| crystal | space group | theory | remark | result |
|---|---|---|---|---|
| Ba2P7Br | P21/m | r2SCAN+rVV10 | - | single-crystal elastic constant C44 18.0 GPa; single-crystal elastic constant C55 23.6 GPa; single-crystal elastic constant C66 18.4 GPa; single-crystal elastic constant C15 -2.9 GPa; single-crystal elastic constant C25 -1.9 GPa; single-crystal elastic constant C35 -0.5 GPa |
| tetragonal SnNi2Zr2 | P4_2/mnm, No. 136 | r2SCAN | - | single-crystal elastic constant C11 232 GPa; single-crystal elastic constant C12 106 GPa; single-crystal elastic constant C13 101 GPa; single-crystal elastic constant C33 222 GPa; single-crystal elastic constant C44 74.6 GPa; single-crystal elastic constant C66 70.2 GPa |
| PrCuGe2 | Cmcm | r2SCAN | - | single-crystal elastic constant C11 131 GPa; single-crystal elastic constant C12 61.8 GPa; single-crystal elastic constant C13 61.7 GPa; single-crystal elastic constant C22 173 GPa; single-crystal elastic constant C23 78.9 GPa; single-crystal elastic constant C33 132 GPa |
| monoclinic Fe3Na5F14 | P2_1/c, No. 14 | r2SCAN+U | - | single-crystal elastic constant C44 24.9 GPa; single-crystal elastic constant C55 29.8 GPa; single-crystal elastic constant C66 21.2 GPa; single-crystal elastic constant C15 -2.8 GPa; single-crystal elastic constant C25 -2.9 GPa; single-crystal elastic constant C35 -4.1 GPa |
| orthorhombic PdWB | Cmcm, No. 63 | r2SCAN | - | single-crystal elastic constant C11 343 GPa; single-crystal elastic constant C12 249 GPa; single-crystal elastic constant C13 233 GPa; single-crystal elastic constant C22 323 GPa; single-crystal elastic constant C23 227 GPa; single-crystal elastic constant C33 376 GPa |
| orthorhombic Ir4La3Si4 | Immm, No. 71 | r2SCAN | - | single-crystal elastic constant C44 55.3 GPa; single-crystal elastic constant C55 59.4 GPa; single-crystal elastic constant C66 80.6 GPa |
| Ba3PdIn3 | C2/m | r2SCAN | - | single-crystal elastic constant C46 1.4 GPa |
| triclinic C17H12BrNO | P-1, No. 2 | r2SCAN+rVV10 | - | single-crystal elastic constant C45 0.1 GPa; single-crystal elastic constant C46 0.0 GPa; single-crystal elastic constant C56 0.5 GPa |
| monoclinic ordered MnSe1.5S0.5 | Pm, No. 6 | r2SCAN+rVV10 | - | single-crystal elastic constant C44 11.8 GPa; single-crystal elastic constant C55 11.2 GPa; single-crystal elastic constant C66 45.3 GPa; single-crystal elastic constant C15 6.0 GPa; single-crystal elastic constant C25 -5.9 GPa; single-crystal elastic constant C35 0.0 GPa |
| monoclinic Mo2ZnO7 | P2_1, No. 4 | r2SCAN | - | single-crystal elastic constant C46 -0.9 GPa |
| tetragonal Pt5PdP | P4/mmm, No. 123 | r2SCAN | - | single-crystal elastic constant C11 289 GPa; single-crystal elastic constant C12 256 GPa; single-crystal elastic constant C13 181 GPa; single-crystal elastic constant C33 326 GPa; single-crystal elastic constant C44 46.1 GPa; single-crystal elastic constant C66 127 GPa |
| monoclinic In2NiSr2 | C2/m, No. 12 | r2SCAN | - | single-crystal elastic constant C46 3.1 GPa |
| monoclinic ZrAsO4F | C2/m, No. 12 | r2SCAN | - | single-crystal elastic constant C46 -3.0 GPa |
| orthorhombic In3ZnSc2 | Fmmm, No. 69 | r2SCAN | - | single-crystal elastic constant C44 41.4 GPa; single-crystal elastic constant C55 50.7 GPa; single-crystal elastic constant C66 51.2 GPa |
| monoclinic MoSeCl3 | C2/c, No. 15 | r2SCAN+U+rVV10 | - | single-crystal elastic constant C44 5.6 GPa; single-crystal elastic constant C55 20.2 GPa; single-crystal elastic constant C66 3.0 GPa; single-crystal elastic constant C15 -4.1 GPa; single-crystal elastic constant C25 -1.9 GPa; single-crystal elastic constant C35 -10.7 GPa |
| cubic PdAsTe | P2_13, No. 198 | r2SCAN | - | single-crystal elastic constant C11 163 GPa; single-crystal elastic constant C12 62.2 GPa; single-crystal elastic constant C44 33.3 GPa |
| monoclinic Ca2PdP2O8 | C2/m, No. 12 | r2SCAN | elastically unstable | single-crystal elastic constant C46 15.9 GPa |
| orthorhombic AgCsBr2 | Cmcm, No. 63 | r2SCAN+rVV10 | - | single-crystal elastic constant C44 6.0 GPa; single-crystal elastic constant C55 11.4 GPa; single-crystal elastic constant C66 8.9 GPa |
| orthorhombic Mn4Zr3Si4 | Immm, No. 71 | r2SCAN | - | single-crystal elastic constant C44 96.2 GPa; single-crystal elastic constant C55 101 GPa; single-crystal elastic constant C66 122 GPa |
| tetragonal SnLa4Sb2Te | I-4m2, No. 119 | r2SCAN+rVV10 | - | single-crystal elastic constant C11 137 GPa; single-crystal elastic constant C12 14.7 GPa; single-crystal elastic constant C13 14.6 GPa; single-crystal elastic constant C33 140 GPa; single-crystal elastic constant C44 19.8 GPa; single-crystal elastic constant C66 18.0 GPa |
| LaCr2Si2C | P4/mmm | r2SCAN | - | single-crystal elastic constant C11 284 GPa; single-crystal elastic constant C12 124 GPa; single-crystal elastic constant C13 63.1 GPa; single-crystal elastic constant C33 233 GPa; single-crystal elastic constant C44 110 GPa; single-crystal elastic constant C66 111 GPa |
| Sc3Fe2Si3 | Cmcm | r2SCAN | - | single-crystal elastic constant C44 79.8 GPa; single-crystal elastic constant C55 87.3 GPa; single-crystal elastic constant C66 105 GPa |
| tetragonal SnZn2Rh5 | I4/mmm, No. 139 | r2SCAN | - | single-crystal elastic constant C11 304 GPa; single-crystal elastic constant C12 139 GPa; single-crystal elastic constant C13 187 GPa; single-crystal elastic constant C33 244 GPa; single-crystal elastic constant C44 129 GPa; single-crystal elastic constant C66 93.2 GPa |
| BaAgSbSe3 | P21/m | r2SCAN+rVV10 | - | single-crystal elastic constant C44 18.6 GPa; single-crystal elastic constant C55 14.5 GPa; single-crystal elastic constant C66 39.7 GPa; single-crystal elastic constant C15 -10.6 GPa; single-crystal elastic constant C25 -1.9 GPa; single-crystal elastic constant C35 0.0 GPa |
| RbUO2(NO3)3 | R-3c | r2SCAN | - | single-crystal elastic constant C11 15.2 GPa; single-crystal elastic constant C12 12.6 GPa; single-crystal elastic constant C13 8.1 GPa; single-crystal elastic constant C33 32.2 GPa; single-crystal elastic constant C44 4.6 GPa; single-crystal elastic constant C14 -1.0 GPa |
| Sc2ZrNi3Al3 | Amm2 | r2SCAN | - | single-crystal elastic constant C11 149 GPa; single-crystal elastic constant C12 115 GPa; single-crystal elastic constant C13 110 GPa; single-crystal elastic constant C22 194 GPa; single-crystal elastic constant C23 76.7 GPa; single-crystal elastic constant C33 198 GPa |
| tetragonal Mn3V2 | I4/mmm, No. 139 | r2SCAN | - | single-crystal elastic constant C11 192 GPa; single-crystal elastic constant C12 48.9 GPa; single-crystal elastic constant C13 35.1 GPa; single-crystal elastic constant C33 256 GPa; single-crystal elastic constant C44 71.7 GPa; single-crystal elastic constant C66 87.3 GPa |
| orthorhombic CuLaBaSe3 | Pnma, No. 62 | r2SCAN+rVV10 | - | single-crystal elastic constant C11 88.4 GPa; single-crystal elastic constant C12 23.5 GPa; single-crystal elastic constant C13 35.4 GPa; single-crystal elastic constant C22 98.3 GPa; single-crystal elastic constant C23 32.9 GPa; single-crystal elastic constant C33 53.1 GPa |
| monoclinic Nb3BiO9 | P2_1/m, No. 11 | r2SCAN | - | single-crystal elastic constant C11 239 GPa; single-crystal elastic constant C12 49.5 GPa; single-crystal elastic constant C13 103 GPa; single-crystal elastic constant C22 295 GPa; single-crystal elastic constant C23 22.9 GPa; single-crystal elastic constant C33 189 GPa |
| monoclinic Y4Si2C | C2/m, No. 12 | r2SCAN | - | single-crystal elastic constant C46 0.3 GPa |
| orthorhombic PbIn4Sr3 | Cmcm, No. 63 | r2SCAN | - | single-crystal elastic constant C11 67.9 GPa; single-crystal elastic constant C12 24.6 GPa; single-crystal elastic constant C13 19.9 GPa; single-crystal elastic constant C22 71.7 GPa; single-crystal elastic constant C23 15.3 GPa; single-crystal elastic constant C33 70.3 GPa |
| tetragonal Zn2Pt9Sb | P4/mmm, No. 123 | r2SCAN | - | single-crystal elastic constant C11 310 GPa; single-crystal elastic constant C12 191 GPa; single-crystal elastic constant C13 186 GPa; single-crystal elastic constant C33 300 GPa; single-crystal elastic constant C44 78.4 GPa; single-crystal elastic constant C66 95.9 GPa |